Task: estimate the DFT-PBEsol result for TaW₅ (C2/m).
Answer: D(E) averaged from about 0.2 eV below to about 0.2 eV above EF 0.380 states/eV per atom, polycrystalline shear modulus in the Voigt-Reuss-Hill approximation 144.1 GPa, Hill-averaged Young's modulus 373.3 GPa, Poisson's ratio (Hill) 0.296, polycrystalline longitudinal sound velocity 5.100 km/s and polycrystalline shear wave velocity 2.747 km/s

Q: What does DFT-PBEsol give for Ta2Si (I4/mcm) (-0.8% uniaxial strain along [100])?
A: The D(E) averaged from about 0.2 eV below to about 0.2 eV above EF is 0.556 states/eV per atom, the energy difference ΔE with respect to the unstrained lattice is 0.791 meV atom⁻¹ and the uniaxial stress σ (positive in tension) is -1.901 GPa.